first transition state in the aqueous cleavage of the Si-O bond of Si(CH2CH2CF3)(CH3)2-OSiH3 (a cluster model of a silylated oxide or low-k film) by OH⁻, 3 further explicit waters, etchant at 1 mol/L, associative path; at this point: Si-O forms; ωB97M-V/SMD//B3LYP-D4; Wiberg index of the scissile Si–O bond to the leaving group: 0.60; intrinsic atomic orbital (IAO) charge on the Si center: 1.53 e; IAO atomic charge on the departing O atom: -1.03 e; WBI of the forming Si–O bond: 0.17
first saddle point on the aqueous acid-hydrolysis path with H3O⁺ for Si-O bond cleavage in the SiO2 model cluster Si(OH)F2-OSiH3, 2 further explicit waters, etchant at 1 mol/L, associative path; at this point: Si-O forms; ωB97M-V/SMD//B3LYP-D4; Wiberg index of the scissile Si–O bond to the leaving group: 0.76; intrinsic atomic orbital (IAO) charge on the Si center: 2.04 e; IAO atomic charge on the departing O atom: -1.02 e; WBI of the forming Si–O bond: 0.20
TS1 structure for attack of H3PO4 on Si(OSiH3)(OH)2-OSiH3 (a molecular model of SiO2) leading to Si–O cleavage in water, 6 further explicit waters, etchant at 1 mol/L, associative path; at this point: Si-O forms; ωB97M-V/SMD//B3LYP-D4; Wiberg index of the scissile Si–O bond to the leaving group: 0.67; intrinsic atomic orbital (IAO) charge on the Si center: 1.90 e; IAO atomic charge on the departing O atom: -1.01 e; WBI of the forming Si–O bond: 0.21
aqueous Si–O cleavage intermediate of Si(OH)2F-OSiH3 (cluster model for SiO2) with OH⁻ as the attacking species, 4 further explicit waters, etchant at 1 mol/L, associative path; at this point: adduct; ωB97M-V/SMD//B3LYP-D4; Wiberg index of the scissile Si–O bond to the leaving group: 0.53; intrinsic atomic orbital (IAO) charge on the Si center: 1.89 e; IAO atomic charge on the departing O atom: -1.02 e
second intermediate in the aqueous cleavage of the Si-O bond of SiF3-OAl(OH)2(H2O) (a cluster model of a silicate of Al) by HF with H3O⁺, 3 further explicit waters, etchant at 1 mol/L, its parts already together, associative path; at this point: adduct; ωB97M-V/SMD//B3LYP-D4; Wiberg index of the scissile Si–O bond to the leaving group: 0.59; intrinsic atomic orbital (IAO) charge on the Si center: 2.07 e; IAO atomic charge on the departing O atom: -0.83 e
first saddle point on the aqueous acid-hydrolysis path with H3O⁺ for Si-O bond cleavage in the SiO2 model cluster Si(OSiH3)(OH)2-OH, 3 further explicit waters, etchant at 1 mol/L, associative path; at this point: Si-O forms and H transfer; ωB97M-V/SMD//B3LYP-D4; Wiberg index of the scissile Si–O bond to the leaving group: 0.52; intrinsic atomic orbital (IAO) charge on the Si center: 1.90 e; IAO atomic charge on the departing O atom: -0.78 e; WBI of the forming Si–O bond: 0.36
second TS of H3PO4-promoted hydrolytic Si–O bond scission in aqueous Si(OSiH3)2Cl-OSiH3 (a molecular model of SiO2), 3 further explicit waters, etchant at 1 mol/L, associative path; at this point: 2 H transfers; ωB97M-V/SMD//B3LYP-D4 (remark: a structure keeps a stray imaginary mode); Wiberg index of the scissile Si–O bond to the leaving group: 0.46; intrinsic atomic orbital (IAO) charge on the Si center: 1.78 e; IAO atomic charge on the departing O atom: -0.91 e
first intermediate in the aqueous cleavage of the Si-O bond of Si(NH2)2(OH)-OSiH3 (a cluster model of silicon oxynitride) by F⁻ with NH4⁺, 3 further explicit waters, etchant at 1 mol/L, its parts already together, associative path; at this point: adduct; ωB97M-V/SMD//B3LYP-D4; Wiberg index of the scissile Si–O bond to the leaving group: 0.57; intrinsic atomic orbital (IAO) charge on the Si center: 1.79 e; IAO atomic charge on the departing O atom: -1.04 e